First-principles data

Crystal, System, Theory, Remark, "Initial-state EB(defective) − EB(pristine) for Al 2p, averaged over 3 atoms 2.7 Å from the defect center [eV]", "Al 2p XPS binding energy shift from the pristine host (initial-state approximation, one atom 3.7 Å away from the defect center) [eV]", "Initial-state EB(defective) − EB(pristine) for Al 2p, averaged over 2 atoms 4.0 Å from the defect center [eV]", "Initial-state EB(defective) − EB(pristine) for Al 2p, averaged over 2 atoms 4.3 Å from the defect center [eV]"
wurtzite AlN, "Li incorporated on the Al sublattice paired with Sc incorporated on the Al sublattice, net charge -2 e", r2SCAN, "such values missed their lab check, which had only other elements", -1.20, -0.87, -1.17, -1.11